First-principles data

Formula  Case  Theory  Remark  Result
Zr at the (11-22)[1-100] symmetric tilt grain boundary in hcp Ru  one solute atom per 0.95 nm²  DFT-r2SCAN  not checked against measurements; the host has moments that may be an artifact  solute segregation energy at the fracture surface, lowest-energy site of both surfaces, relative to a substitutional site in bulk Ru (negative means attraction to the surface) -1.58 eV
Cr at the coincidence interface of Ru(0001) with Ti-terminated TiN(111)  one solute atom per 1.01 nm², matched at 16:13 surface cells, rotated by 13.9°, TiN strained by 0.3% and 0.3%  DFT-r2SCAN  not checked against measurements; an idealized interface, with no sites tried inside the TiN; the conductor would break within itself first  free-surface segregation energy of a substitutional solute in bulk ruthenium, segregated to the TiN fracture surface (negative if bound) 0.45 eV